Computed values

| Crystal | System | Theory | Remark | Shortest Cl(adsorbate)-Al(surface) bond length [Å] | Maximum change in Si–Cl bond length upon adsorption [Å] | Maximum change in Si–H bond length upon adsorption [Å] |
|---|---|---|---|---|---|---|
| SiH₂Cl₂ adsorbed on the clean α-Al₂O₃(0001) surface | adsorbed without dissociation, 0.73/nm² | r2SCAN+rVV10 | at best metastable, as a reacted form is lower in r2SCAN+rVV10 | 2.49 | 0.064 | -0.011 |